Simulation summary

HSE06+D3(BJ) run on Au1 Ga1 Te2 in No. 72, isolated sheet, 1 monolayer finished: ionization energy = 5.9 eV